Crystal	System	Method	Remark	Enthalpy minus the summed enthalpies of the isolated reactants, all at 298 K [kJ mol⁻¹]
gas-phase encounter complex of HfI₄ and C₆H₅OH leading to Hf(OC₆H₅)I₃ and HI	singlet; second reactant: a molecular model of a phenolic hydroxyl; surface modeled: an oxidised carbon mask, or a resist	PBE0-D3(BJ)//ωB97X-D3(BJ)	not checked against measurements	-50.1
the reactant complex of the gas-phase abstraction Ru(CH2CHCHCH2)(PhEt) + OH → Ru(cyclo[C(CHCH3)CHCHCHCHCH])(CH2CHCHCH2) + H2O	doublet; PhEt: ethylbenzene	PBE0-D3(BJ)//ωB97X-D3(BJ) (ωB97X-V for some structures)	not checked against measurements	-137.4
an intermediate of the gas-phase ligand exchange Rh(CH2CHCH2)3 + Al(CH3)2Cl → Rh(CH2CHCH2)2Cl + Al(CH2CHCH2)(CH3)2	singlet, with both the old and the new bonds	r²SCAN-D4//ωB97X-D3(BJ)	not checked against measurements	-45.4
product complex of the gas-phase protolysis Pt(acac)2 + HCl → Pt(acac)Cl + Hacac	singlet; Hacac: acetylacetone (enol), acac: acetylacetonate	r²SCAN-D4//ωB97X-D3(BJ)	not checked against measurements	-53.9